Compound, Space group, System, Theory, Remark, Result
chalcopyrite AgAlS2, -, "v_Ag⁰, 40-atom host supercell, chemical potentials taken from the elemental phases", SevenNet-0+D3(BJ) (machine-learned potential), -, formation energy 0.51 eV
Hf3TiS2Se6, C2/m, "2D sheet, thickness of 2 layers", HSE06+D3, -, theoretical band gap 0.95 eV
Al8C3N4, R-3m, "Br_C (4-fold site), 1 out of 9", vdW-DF3-opt1, -, density of states within about 0.4 eV of the Fermi level 0.146 states/eV per atom
TiCo7, Fm-3m, "v_Co⁰ (next to 12 Co), supercell size: 32 atoms", GAM, doubtful, density of states within about 0.4 eV of the Fermi level 1.117 states/eV per atom; spin polarisation near the Fermi level -78.72 %; net spin moment of the cell 38.79 μB; largest spin moment on one atom 1.972 μB